[r2SCAN with HSE06 band edges] zincblende zinc selenide, Re incorporated on the Zn sublattice (Re_Zn) (remark: such peaks were too low in GaN): emission peak if radiative (electron capture at charge +2) = 1.67 eV
[LC-ωPBE-D3(BJ)/SMD//B3LYP-D4] In–O scission reaction between HCl and a water-solvated indium silicate cluster (In(OH)2(H2O)-OSi(OH)3), 3 extra explicit H2O, [preassociated etchant] = 1 M, via initial coordination of the entering group to the metal (remark: this method missed its lab check; the metal has fewer neighbors than in many solids, so may react far more easily than its film; the metal may hold too few waters; ωB97M-V's barriers on metals are below measured ones; forms with a further bridge, which can be much lower, were left out): Gibbs energy barrier at 25 °C (largest rise from the reactants or any minimum reached first) = 28.9 kJ/mol, log10 of the Eyring rate per bond in s⁻¹ (25 °C, 1 mol/L of preassociated etchant) = 7.7
[rev-vdW-DF2] CH3OH adsorbed on the (111) surface of rhodium precovered with 1.3 hfac per nm², 1.57 nm² cell, hfac: hexafluoroacetylacetonate (remark: this method missed its lab check on clean surfaces; the clean surface's cell may differ in width): change in adsorption energy from the clean surface (positive if weaker) = -0.50 eV
[r2SCAN] amorphous oxide of Ga and Zn in the atomic ratio 1:2, O atom (bonded to 1 Ga and 3 Zn; 2.63 Å from the defect) at interstitial H (charge -1; as H on metal; nearest metals Zn at 1.7 Å, Zn at 1.7 Å, Zn at 2.6 Å, Ga at 2.7 Å and Zn at 2.7 Å) (remark: such values missed their lab check; a learned potential made the glass; usually not the lowest form at this charge; the sign means little, as η is near 1): quadrupole coupling C_Q of ¹⁷O = -2.04 MHz, field-gradient asymmetry η = 0.90
[rev-vdW-DF2] amorphous InGaZnO4 with 6.9 OH per nm², band of the symmetric C-H stretch of CH3 bonded to C (3 modes per cell) at the reacting site before the step O-H* + O-SiH2(NHtBu)* → (O)2SiH2* + tBuNH2 (earlier: SiH2(NHtBu)2 binds at O-H and loses NHtBu as tBuNH2), 1.2 nm² cell (remark: not checked against measurements; one small patch, and a learned potential made the glass): infrared intensity (per cell, field normal to the surface) = 9.2 km/mol
[PBEsol] hydroxylated α-cristobalite SiO2(101) (single silanols, 4.9 OH/nm²), band of the Si-O stretch of O bonded to B and Si (mixed with the bend of OH bonded to Si; motion of the slab's own bonds; one mode per cell) at the reacting site after the step O-H* + BCl3 → O-BCl2* + HCl, in-plane cell area of 1.6 nm² (remark: the product may have lower forms): mean length of the stretching bonds = 1.646 Å
[PBEsol] HfSiO4 in I41/amd, interstitial Ru, in the lowest form on its migration path (remark: not checked against measurements): relaxation volume (charge +1, Fermi level at the valence band top) = 8.6 Å³, relaxation volume (charge +1, Fermi level at the conduction band bottom) = 12.2 Å³
[optB86b-vdW on r2SCAN geometries] Ti3SiC2 in P63/mmc, Re migration by the vacancy mechanism, on Si's site, paired with a vacancy of Si (remark: the same calculation in r2SCAN missed its lab check): activation energy of diffusion at a fixed vacancy concentration = 0.79 eV
[HSE06] wurtzite gallium nitride, Sn incorporated on the Ga sublattice next to a F interstitial (Sn_Ga–F_i), most stable geometry for each charge state (remark: not checked against measurements): lowest principal value of the elastic dipole (positive if it expands the crystal) (charge +1, Fermi level at the valence band top) = 17.9 eV, middle principal value of the elastic dipole (positive if it expands the crystal) (charge +1, Fermi level at the valence band top) = 20.2 eV, highest principal value of the elastic dipole (positive if it expands the crystal) (charge +1, Fermi level at the valence band top) = 25.9 eV
[r2SCAN+rVV10] dimerized Ge(100)-(2×1) with one OH at the same end of every dimer in the row and one H at the opposite end, etch step (*Ge)2(*GeH)Ge(OH) + HCl(g) → (*Ge)2GeCl(OH) + *GeH2 (HCl breaking the Ge-Ge dimer bond), at the Ge coordinated before reaction to one O (1.80 Å) and three Ge (2.44, 2.45, 2.51 Å), the 2.51 Å bond breaking, 1.28 nm² cell: change in the cell's outward dipole (at the transition state, from the surface before the step) = -0.45 e Å, Hirshfeld charge of the reacting Cl atom (at the transition state) = -0.23 e, Hirshfeld charge of the reacting H atom (at the transition state) = -0.04 e, change in the cell's outward dipole (with the products adsorbed, from the surface before the step) = -0.06 e Å
[DD-PBE0 on HSE06 geometries] ordered Hf0.5Zr0.5O2 in Pc, no. 7, Cr incorporated on the Hf sublattice (Cr_Hf), polar orthorhombic phase, Hf and Zr in alternate (001) planes, charge -1, spin 3/2, about C1 symmetry, nucleus: Cr with 6 O at 1.94 to 2.21 Å, part of the defect and with the most spin: net spin on the atom (in its Voronoi cell) = 2.880 electrons
[RPBE on rescaled r2SCAN geometries] additional O atom in a-W4N, cell average, θ = 1/2 at the most stable site, in equilibrium with ideal-gas triplet O2 (remark: not checked against measurements; a site's energy may be too low, if the glass itself settled; a most stable site has a host atom moved to another place, and a lower one may have been missed; the glass itself settled at a site, which makes this unsure; a cell of the glass isn't fully settled; the search's rougher settings may have chosen the wrong site or path; a learned potential made the glass): log10 of the gas pressure in bar (25 °C) = -67.4, log10 of the gas pressure in bar (100 °C) = -51.9, log10 of the gas pressure in bar (400 °C) = -24.5
[rev-vdW-DF2] reaction Mo((CH3)3CN)2(N(CH3)2)2* → Mo((CH3)3CN)2(N(CH3)2)* + N(CH3)2* on Mo(110) precovered with 4.6 CO per nm², in-plane cell area 1.75 nm² (remark: this method missed its lab check on clean surfaces' barriers): activation barrier from the adsorbed reactant = 0.68 eV, energy of the transition state less that on the clean surface, both relative to the gas = -0.05 eV
[PBEsol] rhenium cobalt boride ReCoB in Pnma, no. 62 (remark: not checked against measurements; the lattice has imaginary phonons at 295 K in one or more functionals): Fermi surface area summed over both spins = 21.6 Å⁻², mean Fermi velocity = 2.27 ×10⁵ m/s, density of states at the Fermi level = 0.636 states/(eV atom)
[r2SCAN ΔSCF on HSE06 geometries] HfO2/SiO2/Si(001), O atom (bonded to 1 Si at 1.66 Å and 2 Hf at 2.11 to 2.28 Å; 4.7 Å from the defect's centre; 0.4 Å into the amorphous SiO2 from the SiO2/HfO2 interface nearest the channel's upper face) at an O vacancy (charge 0; 0.5 Å into the amorphous SiO2 from the SiO2/HfO2 interface nearest the channel's upper face) in a stack (remark: atoms' shifts narrowly missed their lab check; one small model of the interface; a final state kept from drawing electrons into an empty level): core-level O 1s binding-energy shift (relative to the mean line inside the amorphous SiO2 on the channel's upper face without the defect) = -0.13 eV
[r2SCAN ΔSCF on r2SCAN+rVV10 geometries] TiN(100) (clean surface), O atom (bonded to C and Si, and to Ti of the surface; O-C 1.43 Å, O-Si 1.70 Å, O-surface Ti 2.21 Å) of intact adsorbed Si(OEt)4, adsorbate coverage of 0.86 per nm² (remark: not checked against measurements; the hole is probably overscreened in this small cell): core-level O 1s binding-energy shift (relative to O bonded to C and Si in gaseous Si(OEt)4, after adding the adsorbate-free surface's work function) = -1.34 eV, final-state (screening) part of the O 1s shift (relative to O bonded to C and Si in gaseous Si(OEt)4, after adding the adsorbate-free surface's work function) = -2.04 eV
[r2SCAN + a Boltzmann size-effect model] Lu-Cu compound LuCu2 in Imma, no. 74, single-crystalline, (011) top surface, in-plane current with I ⟂ [100], specularity parameter p = 0 at all surfaces (remark: not checked against measurements; its bulk resistivity comes from a calculation that missed its lab check): thin-film resistivity at 295 K (5 nm thick) = 38.1 μΩ cm, thin-film resistivity at 295 K (10 nm thick) = 31.3 μΩ cm, thin-film resistivity at 295 K (20 nm thick) = 27.6 μΩ cm
[r2SCAN+rVV10] H-covered InP(001), 2×2 reconstructed, reaction SiH4(g) + H* → SiH3* + H2(g) (exchange with a surface group; the molecule's H atom bonds to the surface group's H atom, and the rest of the molecule stays on the surface) at a surface P atom, dimers with one H each, 1.39 nm² simulation cell (remark: not checked against measurements): activation barrier (from the adsorbed state) = 1.39 eV, transition-state energy (relative to the separated reactants) = 1.10 eV, reverse barrier (from the adsorbed products) = 1.26 eV, overall barrier (largest rise from any state to a later one, desorption included) = 1.39 eV
[r2SCAN+rVV10] otherwise clean silicon (001)-(2×1) surface whose top atomic layer is germanium, reaction B(C2H5)2* → BC2H5* + H* + C2H4(g) (β-hydride elimination; the group's β H atom goes to a surface Ge atom that is three or more bonds from its site) at the two atoms of one dimer (Ge-B(C2H5)2 and Ge-H), A = 2.36 nm² per surface cell (remark: not checked against measurements; a spin crossing wasn't calculated; the saddle covers only part of the step): activation barrier = 1.58 eV, reverse barrier (from the adsorbed products) = 0.23 eV, overall barrier (largest rise from any state to a later one, desorption included) = 2.44 eV
[a mean-field microkinetic model on optB88-vdW//rev-vdW-DF2 (worse than guessing on published processes)] Mo2N deposited by thermal ALD (Mo(C6H6)2 pulse, then NH3 pulse) on Mo/N-terminated β-Mo2N(001), doses: 10 Pa for 2 s then 100 Pa for 10 s, with 5 s purges (remark: this model missed its lab check; the model lacks some of a nitride's states, so a lack of growth may be false; the model has no sink for the precursor's carbon, so any that stays limits growth; saturation is unsure, as dense layers rebuild the surface; no growth of Mo2N, with solid C favoured; that may be false, as this functional puts deposition too far uphill): net Mo growth per cycle (400 °C) = 0.00 atoms/nm², net N growth per cycle (400 °C) = 0.00 atoms/nm²
[r2SCAN ΔSCF on r2SCAN+rVV10 geometries] Ir(111), with a quarter layer of O in fcc hollows (2×2), N atom (bonded to 3 C and Al) of intact adsorbed AlH3(NMe3), coverage 0.98 per nm² (remark: its lab check passed, but had no case like this; at best metastable, as a reacted form is lower): core-level N 1s binding energy (from the Fermi level, calibrated to one measured line) = 399.33 eV
[HISS] O interstitial near the amorphous ZrO2/amorphous Al2O3 interface, d = 2.7 Å from interface 1 (a-ZrO2 side), Al_1O_1 neighbour shell at q = +2, Al_3 at q = -2, EF = EV of a-ZrO2, O2 molecule reservoir (remark: one site in one model; includes a wider rearrangement of the stack; not converged with the cell's size; its depth differs with its charge; not checked against measurements): formation energy (charge -1) = 3.70 eV, formation energy (charge -2) = 5.47 eV
[HSE06] rutile SnO2 in P42/mnm, In on Sn's site next to In on Sn's site, charge +1, spin 3/2, about C1 symmetry, nucleus: Sn with 6 O at 2.01 to 2.17 Å, 3.79 Å from the atom with the most spin (remark: a lower, rearranged state exists; a state with opposed spins is lower; the ground state is unsure; the isotropic part lacks core polarization): isotropic ¹¹⁹Sn hyperfine coupling a = 37.4 MHz, axial ¹¹⁹Sn hyperfine coupling b (A∥ = a + 2b) = 1.84 MHz
[B2GP-PLYP-D3(BJ)//ωB97X-D3(BJ)] the gas-phase ion-pair formation e⁻ + BCpMe2 → BMe2⁺ + Cp⁻ + e⁻ (remark: not checked against measurements): thermochemical threshold energy at 0 K = 7.81 eV
[HSE06] alpha-Al2O3 in R-3c, C on Al's site next to Ge on Al's site, charge -1, spin 1/2, about C3 symmetry, nucleus: Ge with 3 O at 1.89 Å and 1 C at 1.91 Å, part of the defect and with the most spin (remark: this charge is never the stable one; the isotropic part lacks core polarization): principal ⁷³Ge hyperfine value (smallest in size) = -856 MHz, principal ⁷³Ge hyperfine value (middle in size) = -856 MHz, principal ⁷³Ge hyperfine value (largest in size) = -918 MHz
[r2SCAN-D4//rev-vdW-DF2] solid Fe(C5H4SiMe3)2 (C5H4SiMe3 has SMILES C[Si](C)(C)c1cc[cH-]c1), molecular crystal, SG P21/c, 2 f.u./primitive cell (remark: the same calculation in rev-vdW-DF2 missed its lab check on differences between like compounds; melting and decomposition are ignored; this method overstates metal-organics' vapor pressures, on average over tenfold): log10 of the vapor pressure in Pa (25 °C) = 0.8, log10 of the vapor pressure in Pa (50 °C) = 2.1, log10 of the vapor pressure in Pa (100 °C) = 4.2, log10 of the vapor pressure in Pa (150 °C) = 5.8, sublimation temperature at a vapor pressure of 1 Torr = 323 K
[r2SCAN] amorphous oxide of In and Ga in the atomic ratio 1:5, O atom (bonded to 2 In and 2 Ga; 2.80 Å from the defect) at interstitial H (charge +1; as a hydroxyl; nearest metals Ga at 2.5 Å, In at 2.6 Å, Ga at 2.6 Å, Ga at 2.7 Å and In at 2.8 Å) (remark: not checked against measurements; a learned potential made the glass; without the cell's charged background, about 0.2 eV higher per unit of positive charge; with the core hole its sign may differ): initial-state O 1s binding-energy shift (relative to its element's mean in the defect-free film) = 1.08 eV, initial-state O 1s binding-energy shift (relative to the same atom without the defect) = 0.20 eV
[HSE06] cubic Y2O3 in Ia-3, N on O's site next to N on O's site, in its lowest form at each charge (remark: depends on the cell's size; not checked against measurements): lowest principal value of the elastic dipole (positive if it expands the crystal) (charge +4, Fermi level at the valence band top) = 7.8 eV, middle principal value of the elastic dipole (positive if it expands the crystal) (charge +4, Fermi level at the valence band top) = 16.0 eV, highest principal value of the elastic dipole (positive if it expands the crystal) (charge +4, Fermi level at the valence band top) = 20.1 eV
[r2SCAN+rVV10] wurtzite GaN with Mg on 8.33% of the cation sites and Hf on 8.33% of the cation sites, (0001) film at 0% biaxial strain, one quasi-random Ga40Mg4Hf4N48 cell, uniform polarization reversal through the layered hexagonal structure (remark: this method missed its lab check; real films switch at far lower fields): intrinsic coercive field from the path's steepest slope (forward) = 35.4 MV/cm, intrinsic coercive field from the path's steepest slope (backward) = 35.4 MV/cm
[DD-r2SCAN] wurtzite AlN in P63mc, Pd on Al's site, net spin 1 μB at charge -2 and 0 μB at charge -3 (remark: such values missed their lab check): relaxation energy (charge -2, from the geometry of charge -3) = 0.92 eV, Huang Rhys factor (charge -2, from the geometry of charge -3) = 39, effective phonon energy (charge -2, along the -2/-3 configuration coordinate) = 19 meV, relaxation energy (charge -3, from the geometry of charge -2) = 0.90 eV, Huang Rhys factor (charge -3, from the geometry of charge -2) = 34, effective phonon energy (charge -3, along the -2/-3 configuration coordinate) = 22 meV
[r2SCAN-D4/SMD//B3LYP-D4] HCl-mediated Al–O bond scission in the Al2O3 model cluster AlCl2(H2O)-OAl(OH)2(H2O) in water, 3 extra explicit H2O, [preassociated etchant] = 1 M, via initial coordination of the entering group to the metal (remark: this method missed its lab check; includes the metal's uptake of water; the metal may hold too few waters; forms with a further bridge, which can be much lower, were left out): Gibbs energy of the reactant complex relative to the separated reactants (25 °C) = -47.2 kJ/mol, Gibbs energy of the first transition state relative to the separated reactants (Al-Cl forms and H transfer, 25 °C) = -17.8 kJ/mol, Gibbs energy of the intermediate relative to the separated reactants (with the bond whole and a new group other than water on the metal, 25 °C) = -20.8 kJ/mol, Gibbs energy of the second transition state relative to the separated reactants (Al-O breaks, 25 °C) = 19.9 kJ/mol, Gibbs energy of the product complex relative to the separated reactants (25 °C) = -5.3 kJ/mol
[HSE06 ΔSCF on r2SCAN geometries] amorphous phase of In-Ga-Zn-O with 1:3:6 cation stoichiometry, Zn atom (neighbours O at 1.91, 1.95 and 2.08 Å; H at 1.71 Å; nearest metal Zn at 2.58 Å; 1.71 Å from the defect) at an O vacancy holding two H (charge 0; as two H on metals; the missing O was bonded to 4 Zn; nearest metals Zn at 1.8 Å, Zn at 2.1 Å, Zn at 2.4 Å, Zn at 2.8 Å and Ga at 3.4 Å) (remark: not checked against measurements; a learned potential made the glass): core-level Zn 2p binding-energy shift (relative to its element's mean in the defect-free film) = 0.13 eV